When Sn<sub>In</sub> (next to 3 As and 1 Sb) in Al<sub>2</sub>As<sub>2</sub>InSb (space group #6) (1/4 substitution) is calculated with r2SCAN (remark: doubtful), the substitution energy is 1.24 eV. When Cl substituting for S (site 7 of 7) in W4S7Te (space group Pm) (1 in 28) is calculated with r2SCAN+D3(BJ), the substitution energy is 1.36 eV. When Ni<sub>Cu</sub> in CoCu<sub>2</sub>La<sub>8</sub> (space group #12) (1/6 substitution) is calculated with PBEsol, the substitution energy is -0.45 eV. We ran r2SCAN+D3(BJ) on Zn<sub>Ge</sub> in GeHf<sub>2</sub>Si<sub>7</sub>Ti<sub>2</sub> (space group #5) (1/4 substitution) and found that its substitution energy is 0.85 eV. When Si<sub>In</sub> (site 7 of 7) in As<sub>4</sub>In<sub>7</sub>P<sub>2</sub>Sb (space group #8) (1/21 substitution) is calculated with LDA (remark: doubtful: it includes the strain energy of another functional's geometry), the substitution energy is 1.00 eV. We ran LDA on Mg<sub>Ca</sub> in CaGe<sub>3</sub>Rh (space group #107) (1/5 substitution) (remark: doubtful: it includes the strain energy of another functional's geometry) and found that its substitution energy is 2.16 eV. We ran MS0 on Ti substituting for Y in YCu2BiO2Se2 (space group P4mm) (1 in 4) (remark: doubtful: it includes the strain energy of another functional's geometry) and found that its substitution energy is 2.53 eV. When Ni substituting for Nb in WC-type NbN (space group P-6m2) (1 in 18) is calculated with PBEsol, the substitution energy is 3.51 eV. We ran PBEsol on Si<sub>N</sub> (6-fold site) in HfN<sub>2</sub>Zn (space group #156) (1/18 substitution) and found that its substitution energy is 4.31 eV. When Ir<sub>Pd</sub> in palladium diselenide (PdSe<sub>2</sub>) (space group #61) (1/8 substitution) is calculated with r2SCAN, the substitution energy is -0.06 eV. We ran HSE06 on Ta substituting for K in rhombohedral KNbO3 (space group R3m) (1 in 7) (remark: doubtful: it includes the strain energy of another functional's geometry) and found that its substitution energy is 3.36 eV. We ran PBEsol on Te<sub>I</sub> (next to 2 In, 3 Rb and 1 Tl) in I<sub>4</sub>InRb<sub>2</sub>Tl (space group #10) (1/16 substitution) and found that its substitution energy is 1.90 eV.